KAg3SnS4 (I222) / DFT-r2SCAN / net moment: 0.00 μB/atom
orthorhombic BaTh2Pt3 (Cmcm) / DFT-PBE / net moment: 0.00 μB/atom